First-principles data

Crystal & Symmetry & System & Theory & Remark & Result \\
\hline
SrMgNI & P-3m1 & - & TM & - & volume 21.7 Å³/atom \\
MoTaSe4 & P-6m2 & - & PBEsol+SOC & - & mean density of states in a window of roughly ±0.2 eV centred on E_F 0.395 states/eV per atom \\
SnPb2GeSe8 & P2/m & - & rVV10 & - & volume 29.5 Å³/atom \\
ZrPtO4 & I41md & - & DFT-r2SCAN & - & lowest optical phonon frequency at Γ (imaginary shown as negative) 92.55 cm^-1 \\
MgZnGa & F-43m & - & DFT-PBEsol & - & ΔE_f -0.05 eV/atom \\
Ba2Rh & Fm-3m & on the lattice of Sr2Rh & optB88-vdW & - & theoretical band gap E_g 0.00 eV \\
PdSb2 & Fm-3m & - & HSEsol & - & mean density of states in a window of roughly ±0.2 eV centred on E_F 0.249 states/eV per atom; average v_F 7.720 10⁵ m/s \\
Ag2SiTeO6 & R3 & - & DFT-PBEsol & without LO-TO splitting & highest Γ-point phonon frequency 693 cm^-1 \\
InGa2AlSb4 & Amm2 & -3% biaxial strain in the (100) plane, other dimensions held & MACE-MPA-0 (machine-learned potential) & - & lowest optical phonon frequency at Γ (imaginary shown as negative) 35.82 cm^-1 \\
Sc2ZnGa & P4/mmm & - & PET-OMAD-S (machine-learned potential) & - & volume 18.0 Å³/atom \\
La2TiNbGe2 & P-4m2 & - & PET-OMat-S (machine-learned potential) & - & bulk elastic modulus 62 GPa \\
Si5C2Ge3 & R3m & at 4 GPa & DFT-PBEsol & - & volume 15.7 Å³/atom \\